Calculations on the ledge along [010] on the (100) surface terminated by the Al layer of cubic RuAl [Pm-3m, #221] (unreconstructed, one layer high, from the vicinal (501) surface with terraces 14.9 Å wide, second lowest-energy edge termination in PBEsol at midway chemical potentials, whose least coordinated atom is Al with 8 neighbours, with 0.5 fewer Al atoms per period than the crystal and its terraces would have) with DFT-PBEsol yield a lowering of the step energy by relaxation (per period) of -224 meV, a number of missing neighbours per period (within 3.09 Å, beyond the terraces') of 2, a step period of 2.98 Å and a step height of 2.98 Å.
With DFT-PBEsol, we obtain for the A step (close-packed, with a square microfacet) on the N-ended (111) surface of TiN [Fm-3m] (unreconstructed, one layer high, from the vicinal (223) surface with terraces 12.0 Å wide, second lowest-energy edge termination in PBEsol at midway chemical potentials, whose least coordinated atom is Ti with 3 neighbours, with 1.3 fewer N atoms per period than the crystal and its terraces would have) a lowering of the step energy by relaxation (per period) of -2069 meV, a number of missing neighbours per period (within 2.53 Å, beyond the terraces') of 0.0, a step period of 2.98 Å and a step height of 2.43 Å.
With DFT-PBEsol, we obtain for the {100}-microfaceted close-packed step (A step) on the (111) surface of cubic Ag [Fm-3m, #225] (unreconstructed, monatomic step, from vicinal (557), terrace width 14.1 Å) a lowering of the step energy by relaxation (per period) of 38 meV, a number of missing neighbours per period (within 3.44 Å, beyond the terraces') of 2, a step period of 2.87 Å and a step height of 2.34 Å.
With DFT-PBEsol, we obtain for the [1-10] step on the (110) surface of cubic Ta [Im-3m, #229] (unreconstructed, monatomic step, from vicinal (7 7 -2), terrace width 11.5 Å) a lowering of the step energy by relaxation (per period) of 376 meV, a number of missing neighbours per period (within 3.41 Å, beyond the terraces') of 4, a step period of 4.64 Å and a step height of 2.32 Å.
Calculations on the {100}-microfaceted close-packed step (A step) on the (111) surface of cubic Rh [Fm-3m, #225] (unreconstructed, monatomic step, from vicinal (223), terrace width 10.8 Å) with DFT-PBEsol yield a lowering of the step energy by relaxation (per period) of 68 meV, a number of missing neighbours per period (within 3.20 Å, beyond the terraces') of 2, a step period of 2.67 Å and a step height of 2.18 Å.
With DFT-PBEsol, we obtain for the step along [1-210] (that of faces tilted towards (10-10)) on the (10-11) surface of Ru [P63/mmc] (unreconstructed, terrace ending in a close pair of planes, one layer high, from the vicinal (20-21) surface with terraces 8.5 Å wide, lowest-energy edge termination in PBEsol, whose least coordinated atom is Ru with 8 neighbours) a lowering of the step energy by relaxation (per period) of -13 meV, a number of missing neighbours per period (within 3.15 Å, beyond the terraces') of 0.62, a step period of 2.69 Å and a step height of 2.04 Å.
Calculations on the step along [011] on the Al-ended (100) surface of NiAl [Pm-3m] (unreconstructed, one layer high, from the vicinal (2 -1 1) surface with terraces 4.0 Å wide, second lowest-energy edge termination in PBEsol at midway chemical potentials, whose least coordinated atom is Ni with 8 neighbours, with 1 fewer Al atom per period than the crystal and its terraces would have) with DFT-PBEsol yield a lowering of the step energy by relaxation (per period) of 147 meV, a number of missing neighbours per period (within 2.98 Å, beyond the terraces') of 4, a step period of 4.05 Å and a step height of 2.86 Å.
Calculations on the step along [011] on the (100) surface of Cu [Fm-3m] (unreconstructed, one layer high, from the vicinal (5 -1 1) surface with terraces 6.3 Å wide) with DFT-PBEsol yield a lowering of the step energy by relaxation (per period) of 29 meV, a number of missing neighbours per period (within 3.03 Å, beyond the terraces') of 1, a step period of 2.52 Å and a step height of 1.78 Å.
With DFT-PBEsol, we obtain for the {100}-microfaceted close-packed step (A step) on the (111) surface of CoSi2 (structure: fluorite (C1), reconstruction: none, terrace termination: full Si-Co-Si layer, step height: one layer, vicinal surface: (335), terrace width: 11.9 Å, edge termination: third lowest in PBEsol energy at mid-range μ, least coordinated atom: Co (CN 4), Si deficiency relative to bulk and terraces: 1 per period) a lowering of the step energy by relaxation (per period) of 142 meV, a number of missing neighbours per period (within 2.76 Å, beyond the terraces') of 2.67, a step period of 3.76 Å and a step height of 3.07 Å.
With DFT-PBEsol, we obtain for the open step edge parallel to [11-2] between (111) terraces of cubic Al [Fm-3m, #225] (unreconstructed, monatomic step, from vicinal (243), terrace width 8.5 Å) a lowering of the step energy by relaxation (per period) of 71 meV, a number of missing neighbours per period (within 3.41 Å, beyond the terraces') of 4, a step period of 4.92 Å and a step height of 2.32 Å.
Calculations on the close-packed step with a triangular microfacet (type B) between (111) terraces of NiSi2 (CaF2-type, no reconstruction, vicinal (221) with 11.0 Å wide terraces ending in a complete Si-Ni-Si trilayer, step one trilayer high, lowest-energy edge (PBEsol, mid-range μ), stoichiometric, minimum edge CN = 6 on Ni) with DFT-PBEsol yield a lowering of the step energy by relaxation (per period) of 158 meV, a number of missing neighbours per period (within 2.80 Å, beyond the terraces') of 1.33, a step period of 3.81 Å and a step height of 3.11 Å.
With DFT-PBEsol, we obtain for the step along [1-11] on the (110) surface of W [Im-3m] (unreconstructed, one layer high, from the vicinal (4 3 -1) surface with terraces 9.0 Å wide) a lowering of the step energy by relaxation (per period) of 206 meV, a number of missing neighbours per period (within 3.28 Å, beyond the terraces') of 2, a step period of 2.73 Å and a step height of 2.23 Å.
With DFT-PBEsol, we obtain for the [0-11] step (for a miscut toward (100)) on the (211) surface of cubic Mo [Im-3m, #229] (unreconstructed, monatomic step, from vicinal (833), terrace width 9.9 Å) a lowering of the step energy by relaxation (per period) of 71 meV, a number of missing neighbours per period (within 3.25 Å, beyond the terraces') of 0.67, a step period of 4.42 Å and a step height of 1.28 Å.